DFT results

wurtzite AlAs(101̄0) surface (P6₃mc, No. 186), 7.0 Å film / PBE / mean distance to the closest neighbouring atom: 2.427 angstrom / slab thickness between the outermost nuclei: 5.189 angstrom / minimum nearest-neighbour distance: 2.385 angstrom
cubic Cr₃CuC (Pm3̄m, No. 221) / PBEsol / highest Γ-point phonon frequency of the simulation cell: 834.0 1/cm
trigonal Ga₃AlP₂As₂ (P3m1, No. 156), neutral phosphorus-on-gallium antisite defect (next to 4 As), 32-atom cell / PBEsol / mean outward NN displacement Δr around the defect: 0.033 angstrom / largest displacement of a host atom: 0.050 angstrom
α-quartz GeO₂(0001) surface (P3₂21, No. 154), 7.7 Å film / HSE06@PBE / calculated band gap Eg: 4.22 eV; vs expt.: bulk GeO2 (hexagonal, quartz type, P3121): band gap = 6.6 eV